DFT results

Calculations on SnBi3Ag3S8 (space group R-3m, rhombohedral) with r2SCAN yield an Eg (r2SCAN, no SOC) of 0.72 eV.